* K2In2GeSe6 [Cc]: DFT-HSE06 theoretical least direct gap 2.12 eV, theoretical band gap with spin-orbit coupling 2.05 eV